Formula & Space group & Case & Theory & Remark & log10 of the vacancy concentration per host atom required to trap 50% of the B at 100 °C & log10 of the vacancy concentration per host atom required to trap 50% of the B at 400 °C & log10 of the vacancy concentration per host atom required to trap 50% of the B at 800 °C \\
\hline
rhodium aluminide & Pm-3m & bound B–vacancy pair, with the vacancy on the Rh site, & r2SCAN+rVV10 on rescaled r2SCAN geometries & not checked against measurements & -22.6 & -13.0 & -8.6 \\
cobalt & Fm-3m & B–vacancy complex, FM & PBEsol on rescaled RPBE geometries & not checked against measurements & -23.4 & -13.9 & -9.6 \\
nickel monosilicide & Pnma & bound B–vacancy pair, with the vacancy on the Ni site, & r2SCAN meta-GGA & not checked against measurements & -16.2 & -9.0 & -5.7 \\
trinickel silicide & Pm-3m & bound B–vacancy pair, with the vacancy on the Ni site, & RPBE on rescaled r2SCAN geometries & not checked against measurements & -18.2 & -10.9 & -7.6 \\
titanium trialuminide & I4/mmm & bound B–vacancy pair, with the vacancy on the Ti site, & r2SCAN meta-GGA & not checked against measurements; a site further from the vacancy may bind it more & -3.0 & -2.3 & -2.0 \\
Ti2AlC & P63/mmc & bound B–vacancy pair, with the vacancy on the Al site, & r2SCAN meta-GGA & not checked against measurements & -13.7 & -8.3 & -5.8 \\
TiSi & Pnma & B trapped at a vacancy of Si & r2SCAN meta-GGA & not checked against measurements & -51.3 & -28.8 & -18.3 \\
iridium & Fm-3m & B–vacancy complex & r2SCAN meta-GGA & not checked against measurements & -16.3 & -9.5 & -6.4 \\
copper & Fm-3m & B–vacancy complex & PBEsol on rescaled r2SCAN geometries & not checked against measurements & -18.7 & -11.3 & -7.9 \\
nickel monoaluminide & Pm-3m & bound B–vacancy pair, with the vacancy on the Ni site, & PBEsol on rescaled r2SCAN geometries & not checked against measurements & -18.4 & -10.6 & -7.0 \\
rhodium silicide & Pnma & bound B–vacancy pair, with the vacancy on the Rh site, & r2SCAN+rVV10 on rescaled r2SCAN geometries & not checked against measurements & -8.4 & -4.9 & -3.3 \\
scandium trialuminide & Pm-3m & bound B–vacancy pair, with the vacancy on the Sc site, & RPBE on rescaled r2SCAN geometries & not checked against measurements; a site further from the vacancy may bind it more & -0.8 & -1.0 & -1.1 \\
ruthenium aluminide & Pm-3m & bound B–vacancy pair, with the vacancy on the Al site, & r2SCAN+rVV10 on rescaled r2SCAN geometries & not checked against measurements; the lone vacancy reconstructs, with one Ru atom moved from its own site to a site of Al & -37.0 & -20.6 & -13.1 \\
platinum & Fm-3m & B–vacancy complex & RPBE on rescaled r2SCAN geometries & not checked against measurements; run without spin, though r2SCAN would give the crystal moments & -2.7 & -1.9 & -1.5 \\
tantalum nitride & P-6m2 & bound B–vacancy pair, with the vacancy on the N site, & RPBE on rescaled r2SCAN geometries & not checked against measurements & -94.5 & -52.2 & -32.5 \\
titanium aluminide & P4/mmm & bound B–vacancy pair, with the vacancy on the Al site, & PBEsol on rescaled r2SCAN geometries & not checked against measurements; run without spin, though r2SCAN would give the crystal moments & -20.2 & -12.1 & -8.4 \\
tantalum carbide & Fm-3m & bound B–vacancy pair, with the vacancy on the C site, & r2SCAN meta-GGA & not checked against measurements & -61.1 & -33.6 & -20.9 \\